Simulation summary

TaNbMo10 (C2/m) was studied in PET-MAD-S 1.6 (machine-learned potential), where its Hill shear modulus equals 89.51 GPa, its Young's modulus (Voigt–Reuss–Hill average) equals 228.8 GPa, its maximum zone-centre vibrational frequency of the computational cell equals 223.2 1/cm, its TaMo5–NbMo5 mixing energy (P-3m1 endmembers as reference) equals -0.653 meV per atom, its Poisson's ratio from the Hill-averaged bulk and shear moduli equals 0.278 and its vL (polycrystal) equals 5.230 km s⁻¹.
ZrMn6AlInSn4 (P-6m2) was studied in PET-OMat-S (machine-learned potential), where its Hill shear modulus equals 65.60 GPa, its Young's modulus (Voigt–Reuss–Hill average) equals 156.2 GPa, its elastic stiffness constant C11 equals 175.8 GPa, its elastic stiffness constant C12 equals 41.94 GPa, its elastic stiffness constant C13 equals 27.80 GPa and its elastic stiffness constant C33 equals 211.7 GPa.